Computed values

According to DFT (r2SCAN), AuInTe<sub>2</sub> (space group P-4m2, tetragonal) has a mass per unit volume of 7.05 g/cm³, an energy relative to competing phases of 44 meV atom⁻¹, a cohesive energy per atom of 2.88 eV per atom and a DOS(E<sub>F</sub>) of 0.01 per eV per atom.
According to DFT (r2SCAN), Ti<sub>5</sub>Mo<sub>2</sub>Zn<sub>2</sub>C<sub>6</sub> (space group R-3m, rhombohedral) has a shear modulus μ of 140 GPa and a modulus of elasticity in tension of 344 GPa.
At the DFT (r2SCAN) level, ZnGe<sub>2</sub>O<sub>5</sub> (space group P2<sub>1</sub>/c, monoclinic) shows an enthalpy of formation of -1.7 eV per atom.
At the r²SCAN+rVV10 level, the (110) surface of Hf6AgHg (space group Pm-3) shows an E<sub>surf</sub> of 2.3 J m-2.
According to r²SCAN+rVV10, against HSE06's band edges, N<sub>O</sub> in ordered Sn<sub>1.5</sub>Ge<sub>0.5</sub>O<sub>3</sub> (space group R3, rhombohedral) has an acceptor level position above E<sub>v</sub> of 0.75 eV and a depth of the deepest nitrogen defect level of 0.75 eV.
According to G0W0@r²SCAN (with r²SCAN's spin-orbit coupling added), K<sub>6</sub>CdAs<sub>2</sub>Se (space group R-3m, rhombohedral) has a minimum vertical band gap from one-shot GW with spin-orbit coupling of 1.98 eV and a lowest direct bandgap relative to the fundamental bandgap (one-shot GW with spin-orbit interaction) of 0.00 eV.
According to DFT (r2SCAN), TiNiSi-type NbOsSi(1 0 1) surface has a work function of 4.4 eV.
At the r²SCAN+rVV10 level, RuOsTe4 (space group P2/m) shows a mass per unit volume of 9.68 g/cm³, an energy relative to competing phases of 0 meV atom⁻¹ and a cohesive energy per atom of 4.50 eV per atom.
According to hybrid DFT (HSE06), ScHfO<sub>3</sub>(OH) (space group P2<sub>1</sub>/c, monoclinic) has a calculated energy gap of 5.6 eV.
According to r²SCAN (on a learned potential's structures, which DFT didn't relax again where its forces were small, with any size correction from that potential's own relaxations), Ca<sub>3</sub>ZnO<sub>4</sub> (space group P6<sub>3</sub>mc, hexagonal) has an interstitial Cu migration barrier along the lowest-energy path of 0.61 eV.
At the r²SCAN+rVV10 level, Ba<sub>2</sub>InSbSe<sub>5</sub> (space group Cmc2<sub>1</sub>, orthorhombic) shows an enthalpy of formation of -1.4 eV per atom.
According to hybrid DFT (HSE06), AgAl<sub>3</sub>As<sub>2</sub>S<sub>2</sub> (space group Pmc2<sub>1</sub>, orthorhombic) (carriers: holes) has a HSE06 hole effective mass along the lightest direction of 0.20 m₀, a largest principal hole effective mass (HSE06) of 12.38 m₀, an assured hole density-of-states effective mass (HSE06) of 0.89 m₀, a HSE06 hole complexity factor of 2.4, an assured hole Fermi surface complexity factor (HSE06) of 2.4 and a HSE06 minimum direct VB1–VB2 splitting near the VBM of 0.27 eV.
According to DFT (r2SCAN), Pd4TlSb12 (space group Im-3) has a mass per unit volume of 7.95 g/cm³, an energy relative to competing phases of 14 meV atom⁻¹, a cohesive energy per atom of 3.10 eV per atom and a DOS(E<sub>F</sub>) of 0.58 per eV per atom.
According to DFT (r2SCAN), Ca8Gd15AuO32 (space group Cm) has an enthalpy of formation of -3.3 eV per atom.
According to hybrid DFT (HSE06), Li<sub>2</sub>MgHfZrN<sub>4</sub> (space group R3m, rhombohedral) has a calculated energy gap of 2.4 eV.
At the DFT-PBEsol level, Sc<sub>2</sub>ZrRu<sub>2</sub>Zn<sub>2</sub> (space group I4/mmm, tetragonal) shows a total magnetic moment per atom of 0.0 μ_B/atom.